Calculated properties

| Formula | Method | Remark | Log10 of the forward rate constant in s⁻¹ (200 °C, per site at unit coverages) | Log10 of the forward rate constant in s⁻¹ (300 °C, per site at unit coverages) | Log10 of the forward rate constant in s⁻¹ (400 °C, per site at unit coverages) | Log10 of the backward rate constant in s⁻¹ (300 °C, per site at unit coverages) |
|---|---|---|---|---|---|---|
| reaction CH3C(N)CHO* + O* → CH3C(N)CO* + OH* on the Cu(111) surface | harmonic transition-state theory on r²SCAN+rVV10//rev-vdW-DF2 | the same calculation in rev-vdW-DF2 missed its lab check on barriers | 1.7 | 3.9 | 5.5 | 3.2 |